Calculated properties

2H⁺/2e⁻ reduction of [Sn(HPO<sub>4</sub>)(OH)<sub>3</sub>(H<sub>2</sub>O)<sub>2</sub>]⁻ to [Sn(HPO<sub>4</sub>)(OH)(H<sub>2</sub>O)]⁻ and 3 H<sub>2</sub>O in water, ligand, in any protonation state: phosphate by ωB97M-V/SMD//B3LYP-D4 with no outer waters (remark: this method missed its lab check; the method's mean absolute error on like measurements is 0.49 V) -> E° vs SHE 0.32 V
aqueous half-reaction [TiOCl(H2O)4]⁺ + e⁻ ⇌ [TiCl(OH)2(H2O)3] by ωB97M-V/SMD//B3LYP-D4 with 12 explicit outer waters (remark: the method's mean absolute error on like measurements is 0.19 V) -> E° vs SHE -0.26 V
aqueous [WO<sub>2</sub>Cl(OH)<sub>3</sub>]²⁻/[WOCl(OH)<sub>4</sub>]²⁻ couple with H⁺ uptake by ωB97M-V/C-PCM//B3LYP-D4 with no outer waters (remark: the same calculation in ωB97M-V/SMD missed its lab check) -> E° vs SHE -0.65 V
half-reaction [TiCl<sub>3</sub>(OH)(H<sub>2</sub>O)<sub>2</sub>](aq) + H⁺(aq) + e⁻ ⇌ [TiCl<sub>3</sub>(H<sub>2</sub>O)<sub>3</sub>](aq) by ωB97M-V/C-PCM//B3LYP-D4 with no outer waters (remark: the same calculation in ωB97M-V/SMD missed its lab check) -> E° vs SHE 0.51 V